First-principles data

[GGA-PBEsol] SiCO4 (P21, monoclinic), substitutional boron impurity at the carbon site (BC), 1 in 4: substitution energy = -2.36 eV
[PET-OMat-S (machine-learned potential)] Si6C5Ge (Cm, monoclinic), substitutional arsenic impurity at the carbon site (AsC) (site 3 of 5), 1 in 15: substitution energy = 1.28 eV
[GGA-PBE] PtAuSn4 (R-3m, rhombohedral), substitutional bismuth impurity at the tin site (BiSn) (10-fold site), 1 in 16: substitution energy = 0.40 eV
[LDA] ordered Ge0.375Si0.625 (R3m, rhombohedral), substitutional antimony impurity at the silicon site (SbSi) (site 2 of 5), 1 in 20 (remark: doubtful: it includes the strain energy of another functional's geometry): substitution energy = 0.85 eV
[GGA-PBEsol] MgAgAs-type ScAuSn, substitutional arsenic impurity at the tin site (AsSn), 1 in 8: substitution energy = 0.74 eV
[GGA-PBE] Na2BaSi4 (Ima2), Ca substituting for Na (13-fold site), 1 in 8: substitution energy = -0.12 eV
[r²SCAN] ordered Ge0.5Si2.5N4 (Pm, monoclinic), substitutional sulfur impurity at the nitrogen site (SN) (site 6 of 8), 1 in 24 (remark: doubtful): substitution energy = 5.47 eV
[PET-OMAD-S (machine-learned potential)] La2Sb (I4/mmm, tetragonal), substitutional arsenic impurity at the antimony site (AsSb), 1 in 10: substitution energy = -0.35 eV